{"formula": "rutile MgF₂", "sg": "No. 136", "case": "B atom occupying a Mg lattice site", "xc": "DD-RSH-CAM", "remark": "this method missed its lab check on levels", "zero-phonon line (ZPL) for hole capture at q = 0 [eV]": 11.27, "E_rel (h⁺ capture at q = 0) [eV]": 4.24, "mean phonon energy ħω for hole capture at q = 0 [meV]": 71, "lower limit on the Huang–Rhys factor for hole capture by a center of charge 0": 59.6, "classical nonradiative hole-trapping barrier (defect charge 0 before capture) [eV]": 2.91, "PL peak position for radiative hole capture by the 0 charge state [eV]": 7.03}
{"formula": "free-standing (001) slab of polar orthorhombic (Pca21) HfO₂ with 8 cation layers", "case": "polar axis c, with 2 × (O replaced by 2 F) on each face per 26 Å² cell, faces named by its polarization as cut", "xc": "r2SCAN+rVV10", "remark": "not checked against measurements; the film left that phase as it relaxed, and what it became depends on the search; rough, as the bare film leaves this phase", "energy of the exchange reaction between the bare film and HF, evolving H₂O, per O replaced by 2 F (negative if exothermic) [eV]": -2.679}
{"formula": "periclase (MgO)", "case": "pair made of a missing Mg atom and the H interstitial, charge +1, spin 1, about Cs symmetry, nucleus: O with 5 Mg at 2.12 to 2.24 Å, with the most spin", "xc": "HSE06", "remark": "HSE06, which gave the structure, may spread the hole too far", "a_iso(¹⁷O) [MHz]": -22.5, "¹⁷O dipolar hyperfine coupling T (A∥ = a_iso + 2T) [MHz]": -56.4, "electric quadrupole interaction constant eQV_zz/h of O-17 [MHz]": -14.3, "asymmetry parameter of the electric-field-gradient (EFG) tensor": 0.02, "local spin population from Voronoi analysis [electrons]": 0.764, "s-projected spin magnetization within the atom's PAW sphere [electrons]": 0.011}
{"formula": "hydroxylated rutile SnO2(110), with 4.7 terminal OH and 4.7 bridging OH per nm², after replacing 4.7 OH per nm² by F", "case": "1.29 nm² cell", "xc": "r2SCAN+rVV10", "remark": "sensitive to the slab's thickness", "mean net atomic charge (Bader) of added F with 1 Sn neighbours [e]": -0.74, "mean length of the F-Sn bonds formed by added F with Sn coordination number 1 [Å]": 1.957}
{"formula": "aqueous conversion of [Sn(C3H2O4)(OH)2(H2O)2] (octahedral, singlet, ligand bound by 2 carboxyl O) to [Sn(C3H3O4)(OH)3(H2O)2] (octahedral, singlet, ligand bound by 1 carboxyl O, protonated at carboxyl O)", "case": "balanced by liquid water; ligand, in any protonation state: malonate", "xc": "LC-ωPBE-D3(BJ)/SMD//B3LYP-D4 with no outer waters", "remark": "not checked against measurements", "standard-state Gibbs free energy change (25 °C) [kJ/mol]": 18.2}
{"formula": "the gas-phase reaction Mo(NtBu)2(StBu)2 → Mo(NtBu)2(SH)(StBu) + Me2C=CH2", "xc": "r2SCAN-D4//ωB97M-V", "remark": "not checked against measurements", "ΔH^‡(298 K), single step [kJ/mol]": 175.4}
{"formula": "reaction MoO2(acac)2* + O* → MoO2(CH3C(O)CC(CH3)O)(acac)* + OH* on Mo(110)", "case": "acac: acetylacetonate", "xc": "RPBE//rev-vdW-DF2", "remark": "this method puts whole depositions too far uphill; close to its periodic image, so may depend on the cell's size", "reaction energy with each species adsorbed separately [eV]": 1.17}
{"formula": "amorphous In-Ga-Zn oxide (In:Ga:Zn = 3:1:2)", "case": "In atom (neighbours O at 2.08, 2.10, 2.17, 2.17 and 2.25 Å; nearest metal In at 2.98 Å; 2.09 Å from the defect) at an O vacancy (charge +1; the missing O was bonded to 2 In and 1 Ga; nearest metals In at 1.9 Å, In at 2.1 Å, Ga at 2.3 Å, In at 3.3 Å and In at 3.7 Å)", "xc": "r2SCAN", "remark": "a learned potential made the glass; it may ionize in a larger cell; this form is never the stable one in HSE06", "s-projected atomic spin population (PAW sphere) [electrons]": 0.033, "l = 1 projected spin population in the atom's PAW augmentation sphere [electrons]": 0.038, "d-orbital spin population in the atom's PAW sphere [electrons]": 0.012}